DFT results

amorphous Sb7S56Se37
functional: r2SCAN+rVV10
remark: a learned potential made the glass
density: 3.179 g/cm³
Young's modulus: 10.9 GPa
mean bond length: 2.261 Å
formation energy: 0.0656 eV/atom

glassy SiAlScYOxNy (Si:Al:Sc:Y = 45:29:20:6, O:N = 94:6)
functional: DFT (r2SCAN)
remark: a learned potential made the glass
formation energy: -3.04 eV/atom

glassy Ge34S43Se23
functional: r2SCAN with HSE06's shift
remark: a learned potential made the glass; this method failed a lab check: Tauc gap, between like materials
calculated Tauc gap: 1.91 eV

glassy Al0.68La0.32O1.5
functional: r2SCAN+rVV10
remark: a learned potential made the glass
density: 4.370 g/cm³
Young's modulus: 94.6 GPa
mean coordination of the cations: 5.14
mean bond length: 2.103 Å
formation energy: -3.39 eV/atom

glassy AlLaOxNy (Al:La = 73:27, O:N = 83:17)
functional: r2SCAN+rVV10
remark: a learned potential made the glass
density: 4.248 g/cm³
Young's modulus: 119 GPa
mean coordination of the cations: 4.90
mean bond length: 2.076 Å
formation energy: -3.02 eV/atom

amorphous In50Ga31W19 oxide
functional: r2SCAN with HSE06's shift
remark: a learned potential made the glass
calculated Tauc gap: 3.49 eV
refractive index at 633 nm: 2.012

glassy Ge23Se37Te40
functional: DFT (r2SCAN)
remark: a learned potential made the glass
static dielectric constant: 13.2

glassy Ge0.5Se0.5
functional: r2SCAN with HSE06's shift
remark: a learned potential made the glass
refractive index at 1550 nm: 3.553

glassy Hf0.74Ti0.15Sc0.11O1.945
functional: DFT (r2SCAN)
remark: a learned potential made the glass
static dielectric constant: 20.3

glassy Sn0.38Al0.34Zn0.28O1.55
functional: DFT (r2SCAN)
remark: a learned potential made the glass
static dielectric constant: 12.6

glassy La0.53Nb0.33Si0.14O1.9
functional: DFT (r2SCAN)
remark: a learned potential made the glass
static dielectric constant: 21.1

glassy ZrHfOxNy (Zr:Hf = 91:9, O:N = 65:35)
functional: r2SCAN with HSE06's shift
remark: a learned potential made the glass
calculated Tauc gap: 3.31 eV
refractive index at 633 nm: 2.477

glassy B0.6Mg0.22Si0.18O1.48
functional: r2SCAN+rVV10
remark: a learned potential made the glass
density: 2.197 g/cm³
Young's modulus: 46.5 GPa
mean coordination of the cations: 3.60
mean bond length: 1.616 Å
formation energy: -2.69 eV/atom

glassy In0.51Zn0.38Hf0.11O1.365
functional: r2SCAN with HSE06's shift
remark: a learned potential made the glass
refractive index at 633 nm: 2.102

glassy AlSiYOxNy (Al:Si:Y = 40:30:30, O:N = 88:12)
functional: r2SCAN with HSE06's shift
remark: a learned potential made the glass
calculated Tauc gap: 5.58 eV
refractive index at 633 nm: 1.773

amorphous Hf49Zr31Y11Si9 oxide
functional: r2SCAN+rVV10
remark: a learned potential made the glass
density: 7.123 g/cm³
Young's modulus: 133 GPa
mean coordination of the cations: 6.22
mean bond length: 2.108 Å
formation energy: -3.65 eV/atom

amorphous Hf59Ta36Zr5 oxide
functional: r2SCAN with HSE06's shift
remark: a learned potential made the glass
calculated Tauc gap: 4.87 eV
refractive index at 633 nm: 2.096

glassy Sn0.63Zn0.26In0.11O1.69
functional: DFT (r2SCAN)
remark: a learned potential made the glass
static dielectric constant: 15.2

melt-quenched amorphous Mo0.5Ni0.5
functional: DFT (r2SCAN)
remark: a learned potential made the glass
density: 9.732 g/cm³
mean coordination: 12.4
mean bond length: 2.663 Å
formation energy: 0.161 eV/atom

amorphous Ge23Se48Te29
functional: r2SCAN+rVV10
remark: a learned potential made the glass
density: 4.654 g/cm³
Young's modulus: 15.3 GPa
mean coordination: 2.49
mean bond length: 2.483 Å
formation energy: -0.0879 eV/atom

amorphous In53Zn37Ge10 oxide
functional: DFT (r2SCAN)
remark: a learned potential made the glass
static dielectric constant: 14.0

glassy As35Ge23Se42
functional: r2SCAN with HSE06's shift
remark: a learned potential made the glass; this method failed a lab check: Tauc gap, between like materials
calculated Tauc gap: 1.11 eV

amorphous As5Te78S11Se6
functional: r2SCAN with HSE06's shift
remark: a learned potential made the glass
refractive index at 1550 nm: 4.480

glassy In0.63Zn0.21Sn0.16O1.48
functional: r2SCAN with HSE06's shift
remark: a learned potential made the glass
refractive index at 633 nm: 2.139